First-principles data

HoFe3B2 (#191) by MGGAC (remark: doubtful: a reported test of magnetic order or of stability may not show what is said of it) -> total magnetic moment per atom 1.5 μB per atom
oxygen (#92), 4 GPa by SCAN+rVV10 -> total magnetic moment per atom 1.0 μB per atom